Computed values

Formula & Symmetry & Method & Result \\
\hline
ZrTa$_{2}$W$_{3}$ & #123 & HSE06 & density of states N(E) averaged over approximately E$_{F}$ ± 0.2 eV 0.828 states/eV per atom \\
ScCu$_{5}$ & #216 & vdW-DF3-opt2 & density of states N(E) averaged over approximately E$_{F}$ ± 0.2 eV 0.597 states/eV per atom \\
Ge$_{2}$Si$_{3}$C$_{2}$ & #160 & PBEsol & elastic modulus C$_{33}$ 295.2 GPa; elastic modulus C$_{44}$ 20.94 GPa; Hill-averaged Poisson ratio 0.342; H$_{V}$ (empirical estimate) 5.854 GPa; polycrystalline longitudinal sound velocity 6.286 km/s; transverse elastic wave velocity in the polycrystal 3.079 km/s \\
TiV2S3Se3 & P3m1 & r2SCAN+SOC & density of states N(E) averaged over approximately E$_{F}$ ± 0.2 eV 0.399 states/eV per atom; maximum local spin moment 1.273 μ_B; maximum absolute local orbital moment 0.016 μ_B \\